Calculated properties

rev-vdW-DF2//r2SCAN+rVV10 gives an inhibitor layer of 2,2,6,6-tetramethyl-3,5-heptanedione (enol) (bound by Hthd → C11H19O2* + ½ H2) on clean (100)-oriented TiN surface (1.78 nm² supercell) (remark: r2SCAN+rVV10 missed its lab check on layers' densities and losses) a reaction energy per added molecule (from 0 to 0.6 per nm²) of -2.17 eV. r2SCAN+rVV10 predicts that an inhibitor layer of butanethiol (bound by BuSH + OH* → C4H9S* + H2O) on hydroxylated monoclinic HfO2(-111), with 2.3 terminal OH and 2.3 bridging OH per nm² (1.31 nm² cell) (remark: this method missed its lab check on layers' densities and losses) has a reaction energy per added molecule (from 0 to 0.8 per nm²) of -0.35 eV.